{"compound": "wurtzite GaN with Ca on 25% of the cation sites and Ti on 25% of the cation sites", "system": "stress-free, one quasi-random Ga24Ca12Ti12N48 cell", "method": "DFT-PBEsol", "remark": "not checked against measurements", "clamped static relative permittivity perpendicular to the c axis": 12.89, "c-axis static dielectric constant, strain-clamped": 15.16}
{"compound": "the reaction cyclo[C(C(C)(CH3))CHCC(CH2)CHCH]* + O* → cyclo[C(C(C)(CH3))CCC(CH2)CHCH]* + OH* on Ru(0001)", "method": "harmonic transition-state theory on r2SCAN+rVV10//rev-vdW-DF2", "remark": "the same calculation in rev-vdW-DF2 missed its lab check on barriers; the barrier may be too low, as DFT didn't follow the whole path", "log10 k_fwd (s⁻¹ per site, unit coverages) at 200 °C": -6.1, "log10 k_fwd (s⁻¹ per site, unit coverages) at 300 °C": -2.7, "log10 k_fwd (s⁻¹ per site, unit coverages) at 400 °C": -0.2, "log10 of the site-normalized backward rate constant in s⁻¹ at unit coverages, 300 °C": 6.4}
{"compound": "gaseous Zn(SiMe3)2", "system": "name: bis(trimethylsilyl)zinc", "method": "PBE0-D3(BJ)//ωB97X-D3(BJ)", "remark": "not checked against measurements", "VIE [eV]": 7.23, "adiabatic ionisation energy [eV]": 6.68, "EA (adiabatic) [eV]": 0.13, "anion vertical electron detachment energy (VEDE) [eV]": 0.70}
{"compound": "wurtzite GaN co-doped with Sr (16.7% of cation sites) and Ge (16.7% of cation sites)", "system": "fully relaxed, single Ga32Sr8Ge8N48 SQS", "method": "DFT (LDA)", "remark": "not checked against measurements; linear only in small fields; linear only in small strains; functionals disagree widely", "square of the thickness-mode electromechanical coupling factor kt [%]": 0.4}
{"compound": "substitutional nitrogen impurity (N_O) in amorphous In-Ga-Zn-O of composition In:Ga:Zn = 3:1:2", "system": "on the oxygen site formerly bound to gallium at 1.88 Å, zinc at 2.01 Å and indium at 2.10 and 2.16 Å", "method": "HSE06 (relaxed in HSE06)", "remark": "a learned potential made the glass; not checked against measurements, and a related check on crystals missed; one site in one model; may include the glass's own relaxation", "effective electron correlation energy (U) [eV]": -1.40}
{"compound": "(111)-oriented polar orthorhombic Hf0.5Zr0.5O2 (space group Pca2_1) between short-circuited (0001)-oriented ruthenium electrodes", "system": "6 cation planes thick, ordered alloy, hcp Ru strained to fit the film, abrupt single-domain model, polarization counted from cubic fluorite, with 1/2 O removed and 1/2 N added for each outermost cation at its top interface", "method": "PBEsol with a finer k-mesh on r2SCAN+rVV10 geometries", "remark": "not checked against measurements", "energy difference between polarization states (up minus down) [J/m^2]": -0.26}
{"compound": "interstitial Cl in the Rh(100) subsurface", "system": "Cl: 1.7 at./nm², strongest-binding site 2.15–4.3 Å deep", "method": "BEEF-vdW on rescaled rev-vdW-DF2 geometries", "remark": "the same calculation in rev-vdW-DF2 missed its lab check on pure metals; a host atom moved far off its site", "formation energy of absorbed chlorine from HCl(g) with ½ H2(g) as byproduct (negative means exothermic) [eV]": 5.28, "energy relative to adsorbed Cl [eV]": 6.53}
{"compound": "amorphous InGaZnO4 with a low mass density of 5.24 g cm⁻³", "system": "In atom (with a share of the trapped electrons; neighbours O at 2.10, 2.14, 2.16 and 2.55 Å; nearest metal Ga at 2.70 Å; 3.01 Å from the defect) at interstitial H (charge -1; as a hydroxyl; nearest metals Zn at 2.4 Å, Zn at 2.4 Å, Ga at 2.7 Å, In at 3.0 Å and Zn at 3.4 Å)", "method": "DFT-r2SCAN", "remark": "such values missed their lab check, which had only other elements; a learned potential made the glass; metals trap two of the electrons, and in HSE06 such forms are almost never as stable as charge +1; includes a lasting rearrangement of the glass", "indium-115 quadrupolar coupling C_Q [MHz]": -307, "quadrupolar asymmetry": 0.23}
{"compound": "reaction SiH* → H* + Si* on Si-terminated MnP-type RhSi(011) (axes b < a < c)", "method": "rev-vdW-DF2", "remark": "not checked against measurements", "reaction energy for separately adsorbed reactants and products [eV]": -0.23}
{"compound": "amorphous oxide of Ga and Zn in the atomic ratio 1:5", "system": "Zn atom (bonded to 3 O and 1 H; to 4 O without the defect; 1.66 Å from the defect) at an O vacancy holding one H (charge +1; as H on metal; the missing O was bonded to 4 Zn; nearest metals Zn at 1.7 Å, Zn at 2.1 Å, Zn at 2.7 Å, Zn at 2.7 Å and Ga at 3.2 Å)", "method": "DFT-r2SCAN", "remark": "such values missed their lab check; a learned potential made the glass", "nuclear quadrupole coupling constant C_Q of ⁶⁷Zn [MHz]": 17.4, "quadrupolar asymmetry": 0.66}
{"compound": "TaN", "space_group": "P-62m", "system": "F_i migration, kick-out path with F replacing lattice N, fastest axis [001], F2 pressure of 1 bar, dilute limit, compound formation neglected", "method": "PBEsol + harmonic transition-state theory on rescaled r2SCAN geometries and vibrations", "remark": "not checked against measurements; a lower path may have been missed; beyond the dilute limit, so only a formal value", "log₁₀ of the permeability Φ (atoms m⁻¹ s⁻¹) at 100 °C": -31.4, "log₁₀ of the permeability Φ (atoms m⁻¹ s⁻¹) at 400 °C": -9.4, "log₁₀ of the permeability Φ (atoms m⁻¹ s⁻¹) at 800 °C": 0.9}
{"compound": "non-defect Zn-O bond near the interface of a-InGaZn4O7 covered by a-HfO2", "system": "0.2 Å into the amorphous HfO2 from interface 1, total charge 0, reaction: among the atoms of Zn-O + HF, a step that breaks Zn-O, Zn-O, Hf-O, Hf-F, Hf-O, Hf-O, Hf-F, Hf-O and O-H and forms Ga-O, Hf-O, Hf-O, Hf-O, Hf-F, Hf-F and O-H", "method": "DFT-r2SCAN", "remark": "one path at one site in one model; a more direct path may be much lower; not checked against measurements", "ΔETS vs. neutral site + HF(g) [eV]": 0.40}
{"compound": "gas-phase ion-pair formation e⁻ + Sn(iPr)(NMe2)3 → Sn(NMe2)3⁻ + iPr⁺ + e⁻", "method": "B2GP-PLYP-D3(BJ)//ωB97X-D3(BJ)", "remark": "not checked against measurements", "thermochemical threshold at 0 K [eV]": 7.44}
{"compound": "gaseous Co(MeCp)H", "system": "name: hydrido(methylcyclopentadienyl)cobalt", "method": "ωB97M-V without VV10//ωB97X-D3(BJ)", "remark": "not checked against measurements", "α_iso (static, electronic) [Å^3]": 14.1}
{"compound": "amorphous In-Ga-Zn oxide (In:Ga:Zn = 2:1:1)", "system": "O atom (bonded to 3 In and 1 Zn; 2.74 Å from the defect) at an O vacancy holding two H (charge +2; as one H on metal and a hydroxyl; the missing O was bonded to 4 In; nearest metals In at 2.0 Å, In at 2.3 Å, In at 2.4 Å, In at 2.7 Å and In at 3.6 Å)", "method": "DFT-r2SCAN", "remark": "such values missed their lab check; a learned potential made the glass", "¹⁷O C_Q [MHz]": 2.91, "quadrupolar asymmetry": 0.67}
{"compound": "2H-WSe2", "system": "Cl-for-Se substitution paired with a Se vacancy, 2H polytype, at the measured lattice, charge -1, atom: W with 1 Cl at 2.45 Å, 4 Se at 2.49 to 2.60 Å and 1 W at 2.78 Å, 2.4 Å from the defect", "method": "r2SCAN ΔSCF", "remark": "such values missed their lab check, which had only other elements", "W 4f core-level shift (CLS) referenced to the ideal bulk crystal [eV]": -0.58, "initial-state contribution to the W 4f core-level shift relative to the perfect crystal [eV]": -0.50, "final-state contribution to the W 4f core-level shift relative to the perfect crystal [eV]": -0.08}
{"compound": "Si(110) covered with hydrogen except at the reacting site", "system": "band of the wag of BH2 bonded to Si (one mode per cell) at the reacting site after the step BH3(g) → BH2* + H* (at two bonded surface atoms (bare Si and bare Si)), cell area 1.3 nm²", "method": "rev-vdW-DF2", "remark": "not checked against measurements; the product may have lower forms", "per-cell infrared absorption intensity for light polarized normal to the surface [km/mol]": 1.6}
{"compound": "adsorbed rhodium cluster of 4 atoms on clean RuAl(110)", "system": "no reaction with the surface", "method": "r2SCAN+rVV10", "remark": "this method missed its lab check; a larger cell may hold a lower, longer shape; the slab's magnetism may be an artefact", "energy of the heaped or upright form less the flat-lying form [eV]": 1.60}
{"compound": "XeF2 on AlN(0001) with 75% of top Al sites capped by NH2 and 25% by NH3", "system": "coverage 1.00 per nm², reacted: split into Xe (unbound), F (unbound) and F (on Al), 2 Xe-F bonds opened", "method": "HSE06-D3//r2SCAN+rVV10", "remark": "not checked against measurements; the slab has an unscreened polarization field; other products may be lower", "E_ads for reactive adsorption from the gas phase (negative if exothermic) [eV]": -4.56}
{"compound": "vacuum-separated ZrO2 (101) slab containing 8 cation planes and constructed from the non-centrosymmetric orthorhombic structure (space group Pca2_1)", "system": "NH-for-O substitution on both sides, 3 per side per 37 Å² cell, polar c-axis, sides named by the as-cut polarization direction", "method": "HSE06 on r2SCAN+rVV10 geometries", "remark": "not checked against measurements; the film left that phase as it relaxed, and what it became depends on the search; sensitive to the arrangement of H", "vacuum level of the positively polarized surface relative to the negatively polarized surface [eV]": 0.00}
{"compound": "cation-deficient wurtzite GaN with 2.08% of cation sites vacant to compensate Si on 6.25% of cation sites", "system": "fully relaxed, single Ga44Si3N48 SQS", "method": "r2SCAN+rVV10", "mean Ga charge state from Bader partitioning, positive for electron loss [e]": 1.67, "mean Si charge state from Bader partitioning, positive for electron loss [e]": 3.15, "mean N charge state from Bader partitioning, positive for electron loss [e]": -1.73}
{"compound": "the gas-phase dissociative ionization e⁻ + Ti(OEt) → Ti + OEt⁺ (rearranged) + 2 e⁻", "method": "B2GP-PLYP-D3(BJ)//ωB97X-D3(BJ)", "remark": "not checked against measurements; a ground state's spin is unsure", "thermochemical threshold at 0 K [eV]": 10.12}
{"compound": "the gas-phase reaction SiH → Si + H", "method": "PBE0-D3(BJ)", "interatomic distance from silicon to the hydrogen atom of the leaving ligand in the reactant [Å]": 1.531, "total Wiberg-Mayer bond index to the leaving ligand": 0.99, "relaxed force constant of the bond that breaks [N/m]": 234, "net Bader charge on the leaving group in the reactant [e]": -0.71, "electronic dissociation energy to frozen fragments [kJ mol⁻¹]": 299}
{"compound": "perovskite cell of 8 SrTiO3 units with 4 of its strontium atoms replaced by calcium", "system": "one quasi-random cell, (001) film at -2% biaxial strain, space group P42mc, pseudocubic axes a ≤ b", "method": "r2SCAN+rVV10", "remark": "this method missed its lab check; the perovskite cell's tilts and polarity may come from its cation order; for one orientation of the dopants; the cell is polar, so this may be a frozen ferroelectric's response; r2SCAN+rVV10 missed a lab check of how strain shifts anatase's soft mode; omits the quantum motion that keeps real SrTiO3 non-polar", "wavenumber of the soft transverse optical phonon polarised along a [cm⁻¹]": 87, "soft-mode frequency along the b axis [cm⁻¹]": 87, "soft phonon frequency for polarization along c [cm⁻¹]": 43, "soft-mode fraction of the ionic dielectric constant along a": 0.26, "Δε_soft/ε_ion along b": 0.26, "soft-mode fraction of the ionic dielectric constant along c": 0.45}